Calculated properties

DFT-HSE06 gives a (100)-oriented surface of monoclinic Pt₃Cu₄ [C2/m] (15.6 Å film) (remark: doubtful) a work function of 4.70 eV.
DFT-HSE06 gives a (001)-oriented surface of cubic PoSe₃ [Im-3m] (8.8 Å film) a work function of 4.48 eV.
r2SCAN+D3(BJ)-ATM predicts that a (11-20)-oriented surface of rhombohedral IrO₃ [R-3c] (7.2 Å film) has a work function of 6.80 eV.
DFT (LDA) gives a (001)-oriented surface of monoclinic RhAsP [P2₁/c] (11.0 Å film) a work function of 5.04 eV.
DFT-r2SCAN gives a (010)-oriented surface of orthorhombic TiMo₃ [Cmmm] (4.5 Å film) a work function of 4.57 eV.
DFT-PBEsol predicts that a (110)-oriented surface of tetragonal Y₃ScAl₄ [P4/mmm] (12.4 Å film) has a work function of 3.59 eV.
DFT-PBEsol gives a (11-20)-oriented surface of rhombohedral Gd₂CCl [R-3m] (7.3 Å film) a work function of 2.75 eV.
MS1 gives a (010)-oriented surface of orthorhombic Ag₂In [Pnma] (4.2 Å film) a work function of 4.08 eV.